First-principles data

wolframite-type nickel molybdate in P2/c, +2.4% uniaxial deformation along [100] by PBEsol+DMFT (remark: not the ground state) → largest lasting moment of a d shell in the paramagnet 1.840 μB, largest instantaneous moment of a d shell 1.890 μB
tetragonal SrScNiAs2 in I-4m2 by PBEsol+DMFT → largest lasting moment of a d shell in the paramagnet 0.383 μB, largest instantaneous moment of a d shell 1.039 μB, mass enhancement of the quasiparticles 1.927
trigonal NbTa5C6 in P-3m1 by PBEsol+DMFT → largest lasting moment of a d shell in the paramagnet 0.082 μB, largest instantaneous moment of a d shell 1.657 μB, mass enhancement of the quasiparticles 1.012
anti-CdI2-type Ti2O in P-3m1 by PBEsol+DMFT → largest lasting moment of a d shell in the paramagnet 0.055 μB, largest instantaneous moment of a d shell 1.575 μB, mass enhancement of the quasiparticles 1.223
orthorhombic Mo2MnVPt4 in Cmmm by PBEsol+DMFT → largest lasting moment of a d shell in the paramagnet 3.096 μB, largest instantaneous moment of a d shell 3.390 μB
cubic VInF3 in Pm-3m, under biaxial strain of -1% in the (111) plane by PBEsol+DMFT → largest lasting moment of a d shell in the paramagnet 2.951 μB, largest instantaneous moment of a d shell 2.991 μB
orthorhombic CrNbHfN3 in Imm2 by PBEsol+DMFT → largest lasting moment of a d shell in the paramagnet 2.441 μB, largest instantaneous moment of a d shell 2.825 μB
orthorhombic Pd3S in Cmcm by PBEsol+DMFT → largest lasting moment of a d shell in the paramagnet 0.018 μB, largest instantaneous moment of a d shell 0.751 μB, mass enhancement of the quasiparticles 1.083
tetragonal Ti2CoGa3 in P4/mmm by PBEsol+DMFT → largest lasting moment of a d shell in the paramagnet 0.323 μB, largest instantaneous moment of a d shell 1.639 μB, mass enhancement of the quasiparticles 1.468
trigonal ZrW2Mo2C5 in P3m1, keeping the TaW2Mo2C5 lattice by PBEsol+DMFT → largest lasting moment of a d shell in the paramagnet 0.000 μB, largest instantaneous moment of a d shell 1.704 μB, mass enhancement of the quasiparticles 1.018
tetragonal Pt2CoIn in P4/mmm, keeping the Pt2AuIn lattice by PBEsol+DMFT → largest lasting moment of a d shell in the paramagnet 1.912 μB, largest instantaneous moment of a d shell 2.001 μB
trigonal PdNiIn3 in P3m1 by PBEsol+DMFT → largest lasting moment of a d shell in the paramagnet 0.032 μB, largest instantaneous moment of a d shell 0.954 μB, mass enhancement of the quasiparticles 1.134
rhombohedral NiMoO3 in R-3 by PBEsol+DMFT → largest lasting moment of a d shell in the paramagnet 1.727 μB, largest instantaneous moment of a d shell 1.837 μB
α-iron disilicide by PBEsol+DMFT → largest lasting moment of a d shell in the paramagnet 0.171 μB, largest instantaneous moment of a d shell 1.571 μB, mass enhancement of the quasiparticles 1.338
cubic NiZrF6 in Fm-3m, under biaxial strain of +1.5% in the (001) plane, other dimensions fixed by PBEsol+DMFT → largest lasting moment of a d shell in the paramagnet 1.938 μB, largest instantaneous moment of a d shell 1.954 μB
tetragonal Nb2WAl in P4/mmm by PBEsol+DMFT → largest lasting moment of a d shell in the paramagnet 0.104 μB, largest instantaneous moment of a d shell 1.732 μB, mass enhancement of the quasiparticles 1.086